orthorhombic CaPb3Mo2O10 (Pmm2)
functional: r2SCAN+rVV10
remark: doubtful: the cell and its end members may not have kept one structure
enthalpy of mixing ΔH_mix from the I4mm end members Pb2MoO5 and Ca2MoO5: 0.086 meV atom⁻¹